First-principles data

## bare, unpassivated (001) surface of the C54 polymorph of TiSi2, surface Si atom (bonded to 2 Si and 4 Ti, and to N of the adsorbate; level with the adsorbate-free surface's top heavy atom) beside intact adsorbed pyridine, at a coverage of 0.64/nm²
RPBE ΔSCF on r²SCAN+rVV10 geometries results
remark: its lab check passed, but had no case like this; the thin slab distorts; the surface is metastable, as it has a lower form
silicon 2p3/2 electron binding energy below the Fermi level after calibration against a single experimental peak: 99.64 eV
Si 2p3/2 core-level shift with respect to the substrate line: 0.56 eV

## bcc Mo(100) roughened by 0.5 monolayer of its own atoms on random lattice sites and then with 3.8 Cl atoms per nm², deposited at random and annealed, averaged over 2 independent structures, in-plane cell area 159 Å²
r2SCAN results
remark: the bare face reconstructs in this cell
average Mo-Cl bonding distance, added atoms to substrate atoms: 2.53 Å

## the gas-phase reaction CaCp2 → CaCp + Cp
a collision-limit estimate on PBE0-D3(BJ) results
remark: not checked against measurements
log₁₀ of the upper-bound high-pressure-limit rate coefficient in s⁻¹ at 200 °C: -22.8
log₁₀ of the upper-bound high-pressure-limit rate coefficient in s⁻¹ at 300 °C: -15.4
log₁₀ of the upper-bound high-pressure-limit rate coefficient in s⁻¹ at 400 °C: -10.2

## a-In-Zn-O (cation ratio In:Zn = 1:5), In atom (with a share of the trapped electrons; neighbours O at 2.13, 2.14, 2.14 and 2.21 Å; nearest metal Zn at 2.66 Å; 2.18 Å from the defect) at an O vacancy (charge 0; the missing O was bonded to 1 In and 3 Zn; nearest metals Zn at 1.6 Å, Zn at 1.7 Å, In at 2.2 Å, Zn at 2.6 Å and Zn at 3.1 Å)
r2SCAN results
remark: a learned potential made the glass
increase in s-electron count within the atomic sphere relative to the same atom without the defect: 0.06

## Pt (Fm-3m), pure shear stress on the (110) plane in the [001] direction
r2SCAN results
remark: a lower, probably false magnetic state was set aside; past the first instability in r2SCAN
minimum acoustic wave modulus ρv_min² (7% shear strain): -11.8 GPa
minimum acoustic wave modulus ρv_min² (12.2% shear strain): -22.1 GPa

## Ga_S defect in a free-standing GaS monolayer
HSE06 results
remark: not checked against measurements
neutral formation energy referenced to solid Ga and α-S: 3.90 eV
zero-charge formation energy in Ga-rich growth conditions: 2.35 eV
zero-charge formation energy in S-rich growth conditions: 5.45 eV

## adsorbate layer of CO on Mo5Si3(110) with Si termination, A = 1.01 nm²
rev-vdW-DF2 results
Φ(θ = 1.0 nm⁻²): 5.09 eV
adsorbate Bader charge, averaged over the adlayer, at 1.0 adsorbates/nm²: -0.42 e
Φ(θ = 4.0 nm⁻²): 5.48 eV
adsorbate Bader charge, averaged over the adlayer, at 4.0 adsorbates/nm²: -0.37 e
Φ(θ = 5.0 nm⁻²): 5.59 eV
adsorbate Bader charge, averaged over the adlayer, at 5.0 adsorbates/nm²: -0.35 e

## aqueous cleavage of the Si-O bond of Si(OPO(OH)2)(OSiH3)2-OSiH3 (a cluster model of SiO2) by HF2⁻, 3 additional explicit water molecules, 1 M etchant, associative mechanism
ωB97M-V/SMD//B3LYP-D4 results
remark: this method missed its lab check
free energy of the pre-reaction complex with respect to the isolated reactants at 25 °C: -15.8 kJ/mol
G_rel of the Si–F bond-forming, H-transfer transition state TS1 (25 °C, zero at separated reactants): 11.3 kJ/mol
G(first intermediate, adduct) − G(separated reactants) at 25 °C: 1.4 kJ/mol
Gibbs free energy of TS2 (2 H transfers) relative to the separated reactants at 25 °C: 8.8 kJ/mol
ΔG(IM2) relative to isolated reactants (adduct, T = 25 °C): 5.8 kJ/mol
G_rel of the 3rd TS (Si-O bond-breaking step, T = 25 °C, zero at isolated reactants): 7.7 kJ/mol

## one Cr atom on free-standing pristine monolayer 1H-NbS2, where it lands
rev-vdW-DF2 results
QTAIM charge of Cr: 0.94 e
site-projected moment of Cr (Hirshfeld scheme): 2.69 Bohr magnetons
total spin magnetic moment: 2.5 Bohr magnetons
nearest-neighbour Cr–S distance: 2.18 Å
nearest-neighbour Cr–Nb distance: 2.92 Å

## dissociation of adsorbed RuF into adsorbed Ru and F on Al-terminated RuAl(100)
rev-vdW-DF2 results
remark: this method puts whole depositions too far uphill
ΔE_r (each adsorbed species calculated separately): -0.77 eV

## pristine TiN(100), tricarbonyl(trimethylenemethane)ruthenium adsorbed on a full inhibitor layer of thiophene (bound by thiophene → C4H3S* + ½ H2; 3.9 per nm²), less one molecule per cell,, supercell area of 1.78 nm²
r²SCAN+rVV10 results
d(O_ads–Ti_surf), shortest: 2.29 Å
vertical position of the precursor's Ru atom relative to the topmost non-hydrogen atom of the unperturbed layer, positive above: -0.5 Å
sum of the Bader net atomic charges over the adsorbed molecule: -0.09 e

## alpha-Ge, Mn_{Ge} defect, spin magnetic moments of 4 and 5 μB in charge states -1 and -2, respectively
r2SCAN results
remark: such energies were too low in their lab check
vertical defect-to-conduction-band transition energy, initial charge -2: 0.11 eV
E_em for hole capture at q = -2 (vertical, if radiative): 0.33 eV
vertical absorption energy for exciting a valence band electron to the defect at charge -1: 0.41 eV

## clean Ir(111) surface after uptake of 1.3 H atoms/nm², removal of one surface atom as IrH(g), cell area 0.76 nm²
RPBE//r²SCAN+rVV10 results
remark: not checked against measurements; an upper bound
removal energy at the easiest site found, with any ligands taken from the surface: 7.34 eV

## the aqueous reaction HF + Ge(SiH3)3(OSiH3) → GeF(SiH3)2(OSiH3) + SiH4, undissociated molecules at 1 mol/L in pure water, no explicit solvent
PBE0-D3(BJ)/SMD//B3LYP-D4 results
remark: checked against only a few measurements; the continuum hydrates HF too weakly
ΔG at 25 °C: -35.5 kJ/mol

## aminated monoclinic HfO2(001), with 3.8 bridging NH2 and 3.8 bridging OH per nm², recoil ejection of OH from the surface, kick along the outward normal to the group OH as a whole, which has 2 O-Hf bonds to the surface and whose O lies 1.69 Å below the highest atom, 1.06 nm² cell at 0 K, one trajectory after a recoil of 8.422 eV
r²SCAN molecular dynamics results
upward displacement of the OH after 5.57 fs: 0.54 Å
upward displacement of the OH after 11.5 fs: 1.06 Å
upward displacement of the OH after 18.05 fs: 1.58 Å
upward displacement of the OH after 24.18 fs: 2.01 Å
upward displacement of the OH after 32.19 fs: 2.51 Å
upward displacement of the OH after 41.8 fs: 3.03 Å

## elementary step CH3CNCH3* + * → CH3NCCH2* + H* on Ru(10-11)
optB88-vdW//rev-vdW-DF2 results
remark: not checked against measurements
ΔE_r (each adsorbed species calculated separately): -0.20 eV

## interstitially incorporated Ru in amorphous La2O3, E_F at midgap
r2SCAN results
remark: not checked against measurements; a learned potential made the glass
equilibrium charge state: 2 e

## B at the Σ3 (112)[1-10] symmetric tilt grain boundary in fcc Rh, interstitial, 2.83 solute atoms per nm²
r²SCAN + Landauer transport results
remark: this method missed its lab check on pure metals' clean boundaries; may not be converged
solute contribution to the specific grain boundary resistance: -0.009 fΩ m²
areal resistance: 0.359 fΩ m²
1 − T̄ (T̄ = mean electron transmission probability): 45.3 %
ballistic Landauer conductance per unit area: 1.263 ×10¹⁵ S/m²

## amorphous Ga2O3, Ga atom (with a share of the trapped electrons; neighbours O at 1.88, 1.91 and 1.95 Å; nearest metal Ga at 2.51 Å; 3.58 Å from the defect) at interstitial H (charge -1; as a hydroxyl; nearest metals Ga at 2.4 Å, Ga at 2.6 Å, Ga at 2.7 Å, Ga at 2.8 Å and Ga at 2.9 Å)
HSE06 ΔSCF on r²SCAN geometries results
remark: not checked against measurements; a learned potential made the glass; metals trap two of the electrons, and in HSE06 such forms are almost never as stable as charge +1; includes a lasting rearrangement of the glass; without the cell's charged background, about 0.2 eV higher per unit of positive charge
Ga 2p core-level binding energy shift relative to the Ga average in the defect-free film: -0.22 eV

## HfZrO4 (Pc), interstitial Fe, an ordered alloy, in the lowest form on its migration path
HSE06 results
remark: a rival form or path lies close; not checked against measurements
defect relaxation volume for q = 0: 10.6 Å³

## reduced-density amorphous InGaZnO4 (ρ = 5.53 g cm⁻³), Zn atom (bonded to 4 O; 3.67 Å from the defect) at an O vacancy (charge +2; the missing O was bonded to 2 In and 1 Zn; nearest metals In at 2.2 Å, In at 2.4 Å, Zn at 2.6 Å, Zn at 3.7 Å and Zn at 3.7 Å)
r2SCAN results
remark: not checked against measurements; a learned potential made the glass; without the cell's charged background, about 0.2 eV higher per unit of positive charge; with the core hole its sign may differ
Zn 1s binding energy shift in the initial-state approximation, relative to the Zn mean in the pristine film: -0.26 eV
initial-state ΔBE(Zn 1s) vs. the same atom without the defect: 0.07 eV

## silicon-rich hydrogenated amorphous silicon nitride (SiN:H) with 13% H (modelled as Si52N56H16), reaction Si-H + HF → Si-F + H2 of one molecule with one Si-H bond, at one 1.49 Å bond picked for a low transition state, with the attacked Si bonded to 1 H, 2 N and 1 Si, and the leaving H to 1 Si
PBE0-D3(BJ) on r²SCAN+rVV10 geometries results
remark: the same calculation in r2SCAN+rVV10 missed its lab check on reaction energies; the glass is a bond-switching model
reaction energy ΔE (from the isolated molecule and bare glass, byproduct released as gas, negative if favorable): -1.31 eV

## O vacancy–F complex near the amorphous Al2O3/bixbyite In2O3(001) interface, located in bixbyite-type In2O3 at a distance of 0.0 Å from interface 1
r2SCAN results
remark: one site in one model; not checked against measurements
binding energy (positive if bound) relative to interstitial F 7.2 Å into the bixbyite In2O3 (Fermi level at the VBM of bixbyite In2O3): 3.14 eV
binding energy (positive if bound) relative to interstitial F 7.2 Å into the bixbyite In2O3 (Fermi level at mid-gap of bixbyite In2O3): 4.25 eV
binding energy (positive if bound) relative to interstitial F 7.2 Å into the bixbyite In2O3 (Fermi level at the CBM of bixbyite In2O3): 3.88 eV

## hydroxylated α-cristobalite SiO2(101) (single silanols, 4.9 OH/nm²), surface O atom (bonded to H and Si; donating an H bond to O; 0.3 Å below the surface's top heavy atom; one of 8 alike)
r²SCAN ΔSCF on r²SCAN+rVV10 geometries results
remark: its lab check passed, but had no case like this
vacuum-referenced O 1s core-level binding energy calibrated against one experimental peak: 538.52 eV
O 1s core-level shift with respect to the substrate line: 0.54 eV
O 1s CLS in the initial-state approximation, relative to the substrate peak: 0.01 eV
screening component of the substrate-referenced oxygen 1s binding-energy shift: 0.53 eV